Simulation summary

Compound & Space group & Theory & Remark & Result \\
\hline
Ag2SnSeS2 & Cmc21 & r2SCAN+rVV10 & - & bulk modulus 53 GPa \\
tetragonal MnRu3Ge8 & P4/mmm & r2SCAN meta-GGA & - & density 8.01 g/cm³; energy above competing phases 138 meV/atom; cohesive energy 4.52 eV/atom; states at Fermi level 0.33 per eV per atom \\
MgAl2O4 spinel & - & evGW0 & - & theoretical band gap 9.07 eV \\
tetragonal Mg4PtCu & I422 & r2SCAN meta-GGA & the crystal is unstable & energy to give off solid Mg -0.21 eV per Mg atom \\
monoclinic Nb2Cr2C3 & C2/m & DFT (PBEsol) & - & shear modulus 164 GPa; Young's modulus 406 GPa \\
Ag3MoO3F3 & R3 & r2SCAN meta-GGA & - & formation energy -1.57 eV/atom \\
orthorhombic BaGaH5 & Pmn2_1 & HSE06 hybrid DFT & - & theoretical least direct gap 4.52 eV \\
monoclinic Sr2IrNbO6(11-2) surface & C2/m & r2SCAN meta-GGA & may be polar & surface energy 1.53 J/m2 \\